First-principles data

- Pb3SnSe2Te2 (P4/mmm), ε_[110] = -0.75%, uniaxial: MS1 average volume per atom 31.0 Å^3/atom